Crystal & Space group & Method & Remark & top zone-centre optical mode [cm-1] \\
\hline
monoclinic La$_2$AsO$_4$(N$_3$) & C2/m & r²SCAN+rVV10 & without LO-TO splitting & 2179 \\